Calculated properties

Crystal & Symmetry & Functional & Remark & Calculated electronic band gap [eV] \\
\hline
MgBeSi$_{2}$N$_{4}$ & I$\bar{4}$ & DFT-HSE06 & - & 4.59 \\
Ti$_{9}$C$_{8}$As$_{2}$ & P$\bar{3}$m1 & DFT-r2SCAN & - & 0.00 \\
Bi$_{2}$NbO$_{5}$Cl & P$\bar{1}$ & r2SCAN+D4 & - & 2.87 \\
NdCu3Ni4O12 & Im-3 & DFT-r2SCAN & 4f levels left out & 0.00 \\
Sb3AtI9Br5Cl18 & P1 & DFT-HSE06 & - & 1.52 \\
Hg2SiO4 & Fddd & DFT-HSE06 & - & 3.23 \\
KGeP & R3m & HSE06+D3 & - & 1.43 \\
cubic pyrochlore Ca$_{2}$Ta$_{2}$O$_{7}$ & - & DFT-HSE06 & - & 3.79 \\
Li$_{7}$TlAg$_{32}$F$_{40}$ & P4 & DFT-HSE06 & - & 1.24 \\
ZnTeO4 & P21/c & an optimally tuned hybrid with spin-orbit coupling & - & 3.20 \\
Cs$_{2}$InBr$_{5}$ & P4/mmm & r2SCAN+rVV10 & - & 2.16 \\
HfV(PO4)3 & R-3 & DFT-HSE06 & - & 2.88 \\
Na2TeO3 & P21/c & DFT-HSE06 & - & 4.34 \\
Ca$_{5}$InGe$_{9}$O$_{24}$ & Cm & DFT-HSE06 & - & 1.63 \\
Sr$_{2}$ZnO$_{2}$Se & R3m & DFT-HSE06 & - & 3.36 \\
NaBaLaWO$_{6}$ & Pnnn & DFT-r2SCAN & - & 3.10 \\
Ba$_{2}$CdHfO$_{5}$ & Pnma & DFT-HSE06 & - & 3.30 \\
PbVO3 & P4mm & DFT-HSE06 & - & 3.28 \\
Hf$_{2}$TeSe$_{3}$ & C2/m & DFT-HSE06 & - & 0.78 \\
AgScSCl$_{2}$ & P2$_{1}$/m & DFT-HSE06 & - & 3.05 \\
Zn2(NH2)F3 & C2 & DFT-HSE06 & - & 5.33 \\
Rb2PdTeO5 & Cmcm & DFT-HSE06 & - & 3.33 \\
LaLu(BO$_{3}$)$_{2}$ & Pmc2$_{1}$ & DFT-HSE06 & - & 6.21 \\
TiTa$_{2}$Co$_{2}$CuInSn$_{2}$ & Imm2 & DFT-r2SCAN & - & 0.69 \\